Calculated properties

## FeSi (Pm-3m), Ga substituting for Fe, 1 in 16
DFT (r2SCAN) results
substitution energy: 4.20 eV

## AgRhCa2N (P4/mmm)
DFT (r2SCAN) results
bulk modulus: 81 GPa